Simulation summary

Within DFT (LDA), a sheet of HfBr2 is found to have an electron effective mass of 0.32 m₀.

ordered Zr0.25Ti0.75O2 in P-4m2 (-3% [001] uniaxial strain) was studied in PET-MAD-S 1.6 (machine-learned potential), where its average volume per atom equals 11.9 Å3/atom.

Within DFT-r2SCAN, Cr3Ge in Pm-3m (-1.5% (111) biaxial strain) is found to have an average volume per atom of 11.8 Å3/atom.

Sc2GaAlO6 in R3 (at 2.5 GPa) was studied in SevenNet-l3i5 (machine-learned potential), where its average volume per atom equals 10.4 Å3/atom.